DFT results

Task: estimate the r2SCAN with spin-orbit coupling result for LiGdHg10Se4S8 [P1] (spins: c).
Answer: energy gap at the r²SCAN level with spin–orbit interaction 0.24 eV

Q: What does r2SCAN with spin-orbit coupling give for Cs1 Lu2 Na1 Te4 [No. 194]?
A: The energy gap at the r²SCAN level with spin–orbit interaction is 1.27 eV.

Task: estimate the r2SCAN with spin-orbit coupling result for Bi1 Sb1 Te3 [No. 10].
Answer: energy gap at the r²SCAN level with spin–orbit interaction 0.10 eV

Task: estimate the r2SCAN with spin-orbit coupling result for B2 F8 Hg3 S2 [No. 82].
Answer: energy gap at the r²SCAN level with spin–orbit interaction 0.88 eV